DFT results

At the PBEsol+SOC level, CaMg2Au (space group Cmcm) shows an electrical resistivity at 300 K of 16 μΩ·cm.

According to r2SCAN, Ir1 Ni1 Ti1 (space group P63/mmc) has an electrical resistivity at 300 K of 25 μΩ·cm.

According to r2SCAN, C3 N1 Ti4 (space group R-3m) has an electrical resistivity at 300 K of 14 μΩ·cm.

According to r2SCAN, Al3 Pd1 Si2 Y3 (space group P-62m) has an electrical resistivity at 300 K of 49 μΩ·cm.

At the r2SCAN level, Ga3 Zn3 Zr2 (space group Pmmm) shows an electrical resistivity at 300 K of 10 μΩ·cm.

According to r2SCAN, 3R-calcium digermanide has an electrical resistivity at 300 K of 52 μΩ·cm.

According to PBEsol+SOC, B4 Hf1 Ti1 (space group P6/mmm) has an electrical resistivity at 300 K of 6 μΩ·cm.

According to r2SCAN, La1 P2 Rh2 (space group P4/nmm) has an electrical resistivity at 300 K of 57 μΩ·cm.

At the r2SCAN level, Ca5 Ge6 Pd6 (space group Im-3m) shows an electrical resistivity at 300 K of 20 μΩ·cm.

At the r2SCAN level, La2RhIn8 (space group P4/mmm) shows an electrical resistivity at 300 K of 21 μΩ·cm.

According to r2SCAN, Ag1 Cu2 Pd3 (space group P4/mmm) has an electrical resistivity at 300 K of 4 μΩ·cm.

At the PBEsol+SOC level, Mo1 N1 Ta1 (space group P4/nmm) shows an electrical resistivity at 300 K of 12 μΩ·cm.

At the PBEsol level, As2 Mn1 Ti1 (space group P-3m1) shows an electrical resistivity at 300 K of 33 μΩ·cm.

According to r2SCAN, Ga5 Pt1 Sc3 (space group P-62m) has an electrical resistivity at 300 K of 28 μΩ·cm.

At the PBEsol+SOC level, Au1 Ni2 Sn4 (space group R-3m) shows an electrical resistivity at 300 K of 11 μΩ·cm.

According to r2SCAN, filled beta-Mn-type Mo3Pd2N has an electrical resistivity at 300 K of 110 μΩ·cm.